First-principles data

compound	symmetry	case	functional	remark	defect formation energy [eV]
rhombohedral TaNb4VN6	R3, No. 146	neutral antisite vanadium on the Ta sublattice, relative to the pure elements, supercell of 48 atoms	r²SCAN+SOC	-	0.3
monoclinic MgMnCo3O8	C2, No. 5	neutral point defect Mn_i, relative to the pure elements, supercell of 26 atoms	vdW-DF-C09	doubtful: it includes the strain energy of another functional's geometry	-1.2